Simulation summary

| compound | case | theory | remark | reaction energy to the adsorbed products, relative to the separated reactants [eV] |
|---|---|---|---|---|
| Mo(110) (clean surface) | reaction [C6H12BO2]* + MoO2Cl2 → Cl* + [C6H12BO2]MoO2Cl* at a full inhibitor layer of pinacolborane (bound by HBpin → BC6H12O2* + ½ H2; 2.6 per nm²), A = 1.54 nm² per cell | rev-vdW-DF2//r²SCAN+rVV10 | not checked against measurements | -3.53 |